Computed values

Calculations on Fe₂CoIr₉ (P4/mmm, No. 123) with r2SCAN meta-GGA yield an energy of formation of 0.0 eV per atom. With r2SCAN meta-GGA, we obtain for CdReO4F (C2/m) an energy of formation of -1.8 eV per atom. Calculations on Pa2VF11 (C2/c) with r2SCAN meta-GGA yield an energy of formation of -3.8 eV per atom. With r2SCAN meta-GGA, we obtain for TiPd₁₅Sn₄ (P4/mmm, No. 123) an energy of formation of -0.5 eV per atom. With r2SCAN meta-GGA, we obtain for LaNi₉Ge₄ (I4/mcm, No. 140) an energy of formation of -0.4 eV per atom. Calculations on Rb2GaVF6 (R-3m) with r2SCAN+U yield an energy of formation of -2.8 eV per atom. With r2SCAN meta-GGA, we obtain for Y₃Sc₇Ni₄ (C2/m, No. 12) an energy of formation of -0.2 eV per atom. Calculations on NaHg2InBr4 (P1) with r2SCAN+rVV10 yield an energy of formation of -0.8 eV per atom. With r2SCAN+rVV10, we obtain for BaMg2As2 (I4/mmm) an energy of formation of -1.1 eV per atom. Calculations on RaCa₄Te₅ (C2/m, No. 12) with r2SCAN+rVV10 yield an energy of formation of -1.9 eV per atom. With r2SCAN+U, we obtain for Mn₅(PO₄)₂(P₂O₇)₂ (P2₁/c, No. 14) an energy of formation of -2.3 eV per atom. Calculations on Ti₆ZnIn₃ (P2₁/m, No. 11) with r2SCAN meta-GGA yield an energy of formation of -0.2 eV per atom. Calculations on YZn2Al (Cmcm) with r2SCAN meta-GGA yield an energy of formation of -0.4 eV per atom. Calculations on Ba₄CaInAl₅ (P6̄m2, No. 187) with r2SCAN meta-GGA yield an energy of formation of -0.4 eV per atom. Calculations on Mg₂Rh₃Sb (P3̄m1, No. 164) with r2SCAN meta-GGA yield an energy of formation of -0.6 eV per atom. Calculations on Sr₂AlMoO₆ (I4/mmm, No. 139) with r2SCAN+U yield an energy of formation of -3.0 eV per atom. Calculations on Ti₁₀Sn₃Bi₃ (P6̄2m, No. 189) with r2SCAN meta-GGA yield an energy of formation of -0.3 eV per atom. With r2SCAN meta-GGA, we obtain for PdGaCrO₆ (P4₂nm, No. 102) an energy of formation of -1.4 eV per atom. Calculations on Sr₃CeTi₄O₁₂ (Pm, No. 6) with r2SCAN+U yield an energy of formation of -3.5 eV per atom. With r2SCAN meta-GGA, we obtain for Cu8ZnAl4 (Pmm2) an energy of formation of -0.1 eV per atom. With r2SCAN meta-GGA, we obtain for Ca₃Pd₂Zn₂P₄ (P3̄m1, No. 164) an energy of formation of -1.0 eV per atom. With r2SCAN+rVV10, we obtain for Rb₂U₂HfTe₆ (C2/m, No. 12) an energy of formation of -1.1 eV per atom. With r2SCAN+rVV10, we obtain for C₁₅H₁₇NO₄ (P2₁, No. 4) an energy of formation of -0.2 eV per atom. Calculations on C₆H₅Cl₂NO (P2₁/c, No. 14) with r2SCAN+rVV10 yield an energy of formation of -0.3 eV per atom.